DFT results

- amorphous InGaZnO4 quenched at 3 K/ps, In atom (neighbours O at 2.07, 2.10, 2.15, 2.19, 2.32 and 2.39 Å; nearest metal In at 3.20 Å; 3.29 Å from the defect) at interstitial H (charge 0; as H on metal; nearest metals Zn at 1.7 Å, Zn at 1.7 Å, Ga at 2.8 Å, In at 3.1 Å and In at 3.2 Å): LAK on r2SCAN geometries (remark: a learned potential made the glass; the structure isn't a minimum in HSE06; this form is never the stable one in HSE06) spin-up minus spin-down s-electron count in the atomic PAW sphere -0.002 electrons, p contribution to the atom's net spin in its projector augmented-wave (PAW) sphere -0.002 electrons, on-site d spin population (PAW sphere) 0.001 electrons
- amorphous In-Ga oxide (In:Ga = 1:1), In atom (neighbours O at 2.11, 2.19, 2.21, 2.24, 2.28, 2.50 and 2.53 Å; nearest metal In at 3.10 Å; 5.0 Å from the defect) at an O vacancy holding two H (charge +1; as H2; the missing O was bonded to 1 In and 2 Ga; nearest metals Ga at 1.8 Å, In at 2.1 Å, Ga at 3.0 Å, Ga at 3.0 Å and Ga at 3.2 Å): r2SCAN (remark: a learned potential made the glass; it may ionize in a larger cell; this form is never the stable one in HSE06) spin-up minus spin-down s-electron count in the atomic PAW sphere 0.006 electrons, p contribution to the atom's net spin in its projector augmented-wave (PAW) sphere 0.002 electrons, on-site d spin population (PAW sphere) 0.000 electrons
- amorphous gallium-zinc oxide (1:5 Ga:Zn), O atom (neighbours Ga at 1.86 Å (which has 4 O), Zn at 1.95 Å (3 O), Zn at 2.00 Å (4 O), Zn at 2.02 Å (4 O); 3.37 Å from the defect) at an O vacancy (charge +1; the missing O was bonded to 4 Zn; nearest metals Zn at 1.8 Å, Zn at 1.9 Å, Zn at 2.4 Å, Zn at 3.0 Å and Zn at 3.1 Å): r2SCAN (remark: a learned potential made the glass; this form is never the stable one in HSE06) spin-up minus spin-down s-electron count in the atomic PAW sphere 0.004 electrons, p contribution to the atom's net spin in its projector augmented-wave (PAW) sphere 0.036 electrons
- amorphous gallium-zinc oxide (1:2 Ga:Zn), Zn atom (neighbours O at 1.90, 1.94 and 2.11 Å; nearest metal Ga at 2.61 Å; 5.11 Å from the defect) at an O vacancy holding one H (charge 0; as H on metal; the missing O was bonded to 1 Ga and 2 Zn; nearest metals Zn at 1.4 Å, Zn at 2.0 Å, Ga at 2.6 Å, Ga at 3.2 Å and Zn at 3.5 Å): HSE06 on r2SCAN geometries (remark: a learned potential made the glass; this form is never the stable one in HSE06) spin-up minus spin-down s-electron count in the atomic PAW sphere 0.054 electrons, p contribution to the atom's net spin in its projector augmented-wave (PAW) sphere 0.060 electrons, on-site d spin population (PAW sphere) 0.016 electrons
- amorphous indium gallium zinc oxide with an atomic ratio of In:Ga:Zn = 1:2:1, Ga atom (neighbours O at 1.87, 1.87, 1.88 and 1.93 Å; nearest metal Ga at 3.05 Å; 4.06 Å from the defect) at an O vacancy (charge +1; the missing O was bonded to 1 In and 2 Ga; nearest metals Ga at 1.7 Å, In at 2.0 Å, Ga at 2.4 Å, Zn at 2.7 Å and Ga at 3.6 Å): HSE06 on r2SCAN geometries (remark: a learned potential made the glass; this form is never the stable one in HSE06) spin-up minus spin-down s-electron count in the atomic PAW sphere 0.003 electrons, p contribution to the atom's net spin in its projector augmented-wave (PAW) sphere 0.003 electrons, on-site d spin population (PAW sphere) 0.001 electrons
- Ga2O3 in the amorphous phase, Ga atom (neighbours O at 1.82, 1.89 and 1.92 Å; nearest metal Ga at 3.10 Å; 1.92 Å from the defect) with the most spin in its sphere at an O vacancy (charge +1; the missing O was bonded to 3 Ga; nearest metals Ga at 1.9 Å, Ga at 2.0 Å, Ga at 2.2 Å, Ga at 3.1 Å and Ga at 3.3 Å): r2SCAN (remark: a learned potential made the glass; this form is never the stable one in HSE06) spin-up minus spin-down s-electron count in the atomic PAW sphere 0.137 electrons, p contribution to the atom's net spin in its projector augmented-wave (PAW) sphere 0.112 electrons, on-site d spin population (PAW sphere) 0.006 electrons
- amorphous indium-gallium oxide (1:2 In:Ga), Ga atom (neighbours O at 1.77, 1.87, 1.90 and 1.97 Å; nearest metal Ga at 2.65 Å; 4.18 Å from the defect) at an O vacancy (charge +1; the missing O was bonded to 2 In and 2 Ga; nearest metals Ga at 1.8 Å, In at 2.1 Å, In at 2.2 Å, Ga at 2.5 Å and Ga at 3.8 Å): HSE06 on r2SCAN geometries (remark: a learned potential made the glass; this form is never the stable one in HSE06) spin-up minus spin-down s-electron count in the atomic PAW sphere 0.002 electrons, p contribution to the atom's net spin in its projector augmented-wave (PAW) sphere 0.003 electrons, on-site d spin population (PAW sphere) 0.001 electrons
- amorphous gallium-zinc oxide (5:1 Ga:Zn), Ga atom (neighbours O at 1.85, 1.89 and 1.91 Å; nearest metal Ga at 3.04 Å; 1.89 Å from the defect) with the most spin in its sphere at an O vacancy (charge +1; the missing O was bonded to 2 Ga and 1 Zn; nearest metals Ga at 1.9 Å, Ga at 2.0 Å, Zn at 2.5 Å, Ga at 3.0 Å and Ga at 3.2 Å): HSE06 on r2SCAN geometries (remark: a learned potential made the glass; this form is never the stable one in HSE06) spin-up minus spin-down s-electron count in the atomic PAW sphere 0.104 electrons, p contribution to the atom's net spin in its projector augmented-wave (PAW) sphere 0.088 electrons, on-site d spin population (PAW sphere) 0.018 electrons
- amorphous indium-zinc oxide (1:2 In:Zn), In atom (neighbours O at 2.07, 2.07, 2.09 and 2.14 Å; nearest metal Zn at 3.12 Å; 2.29 Å from the defect) at an O vacancy (charge +1; the missing O was bonded to 2 In and 1 Zn; nearest metals Zn at 1.7 Å, In at 1.8 Å, In at 2.3 Å, In at 3.3 Å and Zn at 3.6 Å): r2SCAN (remark: a learned potential made the glass; this form is never the stable one in HSE06) spin-up minus spin-down s-electron count in the atomic PAW sphere 0.002 electrons, p contribution to the atom's net spin in its projector augmented-wave (PAW) sphere 0.001 electrons, on-site d spin population (PAW sphere) 0.002 electrons
- amorphous In-Ga-Zn oxide (In:Ga:Zn = 2:1:1), In atom (neighbours O at 2.11, 2.13, 2.15, 2.28, 2.29 and 2.48 Å; H at 2.03 Å; nearest metal Zn at 2.87 Å; 2.03 Å from the defect) at an O vacancy holding one H (charge 0; as H on metal; the missing O was bonded to 3 In and 1 Zn; nearest metals In at 1.8 Å, Zn at 2.1 Å, In at 2.2 Å, In at 2.4 Å and Ga at 3.3 Å): LAK on r2SCAN geometries (remark: a learned potential made the glass; it may ionize in a larger cell; this form is never the stable one in HSE06) spin-up minus spin-down s-electron count in the atomic PAW sphere 0.002 electrons, p contribution to the atom's net spin in its projector augmented-wave (PAW) sphere 0.006 electrons, on-site d spin population (PAW sphere) 0.003 electrons
- amorphous Ga-Zn oxide (Ga:Zn = 1:1), O atom (neighbours Ga at 1.90 Å (which has 4 O), Ga at 1.92 Å (4 O), Ga at 2.12 Å (4 O), Zn at 2.38 Å (5 O); 1.84 Å from the defect) at an O vacancy (charge +1; the missing O was bonded to 1 Ga and 2 Zn; nearest metals Ga at 1.6 Å, Zn at 1.6 Å, Zn at 2.5 Å, Ga at 3.3 Å and Ga at 3.3 Å): LAK on r2SCAN geometries (remark: a learned potential made the glass; this form is never the stable one in HSE06) spin-up minus spin-down s-electron count in the atomic PAW sphere 0.011 electrons, p contribution to the atom's net spin in its projector augmented-wave (PAW) sphere 0.080 electrons
- amorphous In-Ga-Zn oxide (In:Ga:Zn = 1:3:2), O atom (neighbours Ga at 1.88 Å (which has 4 O), Zn at 1.95 Å (4 O), Zn at 2.13 Å (5 O), Zn at 2.25 Å (5 O); 2.31 Å from the defect) at interstitial H (charge 0; as H on metal; nearest metals Zn at 1.7 Å, Ga at 2.8 Å, Ga at 2.8 Å, Zn at 3.0 Å and Zn at 3.1 Å): LAK on r2SCAN geometries (remark: a learned potential made the glass; the structure isn't a minimum in HSE06; this form is never the stable one in HSE06) spin-up minus spin-down s-electron count in the atomic PAW sphere 0.007 electrons, p contribution to the atom's net spin in its projector augmented-wave (PAW) sphere 0.154 electrons
- amorphous indium gallium zinc oxide with an atomic ratio of In:Ga:Zn = 2:3:1, O atom (neighbours Ga at 1.83 Å (which has 4 O), Zn at 1.96 Å (3 O), In at 2.08 Å (6 O); 3.22 Å from the defect) at an O vacancy (charge +1; the missing O was bonded to 1 In, 1 Ga and 2 Zn; nearest metals Zn at 1.9 Å, Zn at 1.9 Å, Ga at 2.0 Å, In at 2.4 Å and In at 3.3 Å): HSE06 on r2SCAN geometries (remark: a learned potential made the glass; the structure isn't a minimum in HSE06; this form is never the stable one in HSE06) spin-up minus spin-down s-electron count in the atomic PAW sphere 0.007 electrons, p contribution to the atom's net spin in its projector augmented-wave (PAW) sphere 0.042 electrons
- amorphous gallium-zinc oxide (2:1 Ga:Zn), Zn atom (neighbours O at 1.96, 1.99, 2.00, 2.08 and 2.19 Å; nearest metal Ga at 2.79 Å; 4.41 Å from the defect) at interstitial H (charge 0; as H on metal; nearest metals Zn at 1.7 Å, Zn at 1.8 Å, Zn at 2.1 Å, Ga at 3.3 Å and Ga at 3.5 Å): LAK on r2SCAN geometries (remark: a learned potential made the glass; this form is never the stable one in HSE06) spin-up minus spin-down s-electron count in the atomic PAW sphere -0.005 electrons, p contribution to the atom's net spin in its projector augmented-wave (PAW) sphere -0.005 electrons, on-site d spin population (PAW sphere) 0.051 electrons
- amorphous indium-gallium oxide (1:5 In:Ga), Ga atom (neighbours O at 1.80, 1.83 and 1.85 Å; nearest metal Ga at 2.89 Å; 2.4 Å from the defect) with the most spin in its sphere at an O vacancy holding one H (charge 0; as H on metal; the missing O was bonded to 3 Ga; nearest metals Ga at 1.8 Å, Ga at 1.8 Å, Ga at 2.4 Å, Ga at 3.4 Å and Ga at 3.5 Å): LAK on r2SCAN geometries (remark: a learned potential made the glass; this form is never the stable one in HSE06) spin-up minus spin-down s-electron count in the atomic PAW sphere 0.059 electrons, p contribution to the atom's net spin in its projector augmented-wave (PAW) sphere 0.095 electrons, on-site d spin population (PAW sphere) 0.014 electrons
- amorphous indium gallium zinc oxide with an atomic ratio of In:Ga:Zn = 4:1:1, In atom (neighbours O at 2.05, 2.10, 2.12, 2.14 and 2.18 Å; nearest metal Zn at 2.99 Å; 2.8 Å from the defect) at interstitial H (charge 0; as H on metal; nearest metals Zn at 2.0 Å, In at 2.2 Å, Zn at 2.6 Å, In at 2.8 Å and In at 3.1 Å): LAK on r2SCAN geometries (remark: a learned potential made the glass; the structure isn't a minimum in HSE06; this form is never the stable one in HSE06) spin-up minus spin-down s-electron count in the atomic PAW sphere -0.002 electrons, p contribution to the atom's net spin in its projector augmented-wave (PAW) sphere -0.003 electrons, on-site d spin population (PAW sphere) -0.001 electrons
- amorphous indium-zinc oxide (1:1 In:Zn), In atom (neighbours O at 2.07, 2.11, 2.12, 2.17 and 2.32 Å; nearest metal Zn at 3.05 Å; 4.99 Å from the defect) at an O vacancy (charge +1; the missing O was bonded to 2 In and 1 Zn; nearest metals In at 2.0 Å, Zn at 2.1 Å, In at 2.2 Å, In at 3.1 Å and In at 3.3 Å): LAK on r2SCAN geometries (remark: a learned potential made the glass; it may ionize in a larger cell; this form is never the stable one in HSE06) spin-up minus spin-down s-electron count in the atomic PAW sphere 0.002 electrons, p contribution to the atom's net spin in its projector augmented-wave (PAW) sphere 0.001 electrons, on-site d spin population (PAW sphere) 0.001 electrons
- amorphous In-Ga oxide (In:Ga = 2:1), H atom (neighbours Ga at 1.83 Å (which has 4 O), In at 2.03 Å (4 O), In at 2.43 Å (5 O); nearest O at 2.47 and 2.56 Å) at an O vacancy holding one H (charge 0; as H on metal; the missing O was bonded to 2 In and 1 Ga; nearest metals Ga at 1.9 Å, In at 2.2 Å, In at 2.3 Å, In at 3.4 Å and In at 3.5 Å): LAK on r2SCAN geometries (remark: a learned potential made the glass; this form is never the stable one in HSE06) spin-up minus spin-down s-electron count in the atomic PAW sphere 0.006 electrons
- amorphous indium gallium zinc oxide with an atomic ratio of In:Ga:Zn = 1:4:1, Ga atom (neighbours O at 1.82, 1.87 and 1.91 Å; nearest metal Zn at 2.61 Å; 3.89 Å from the defect) with the most spin in its sphere at an O vacancy holding one H (charge 0; as H on metal; the missing O was bonded to 1 In, 1 Ga and 2 Zn; nearest metals Zn at 1.7 Å, Zn at 1.9 Å, Ga at 2.2 Å, In at 2.4 Å and Ga at 3.5 Å): HSE06 on r2SCAN geometries (remark: a learned potential made the glass; this form is never the stable one in HSE06) spin-up minus spin-down s-electron count in the atomic PAW sphere 0.094 electrons, p contribution to the atom's net spin in its projector augmented-wave (PAW) sphere 0.102 electrons, on-site d spin population (PAW sphere) 0.019 electrons
- amorphous In-Ga-Zn oxide (In:Ga:Zn = 1:1:2), O atom (neighbours Ga at 1.83 Å (which has 3 O), Zn at 2.01 Å (4 O), In at 2.23 Å (6 O), Zn at 2.50 Å (5 O); 2.92 Å from the defect) at an O vacancy (charge +1; the missing O was bonded to 1 Ga and 2 Zn; nearest metals Ga at 1.9 Å, Zn at 2.1 Å, Zn at 2.5 Å, Zn at 3.2 Å and Ga at 3.3 Å): HSE06 on r2SCAN geometries (remark: a learned potential made the glass; this form is never the stable one in HSE06) spin-up minus spin-down s-electron count in the atomic PAW sphere 0.005 electrons, p contribution to the atom's net spin in its projector augmented-wave (PAW) sphere 0.047 electrons
- amorphous indium gallium zinc oxide with an atomic ratio of In:Ga:Zn = 2:1:3, O atom (neighbours Zn at 1.95 Å (which has 3 O), Zn at 1.96 Å (4 O), In at 2.18 Å (4 O); 2.54 Å from the defect) at an O vacancy (charge +1; the missing O was bonded to 1 In and 2 Zn; nearest metals Zn at 1.5 Å, In at 2.0 Å, Zn at 2.6 Å, Zn at 3.3 Å and Zn at 3.4 Å): HSE06 on r2SCAN geometries (remark: a learned potential made the glass; it may ionize in a larger cell; this form is never the stable one in HSE06) spin-up minus spin-down s-electron count in the atomic PAW sphere 0.014 electrons, p contribution to the atom's net spin in its projector augmented-wave (PAW) sphere 0.110 electrons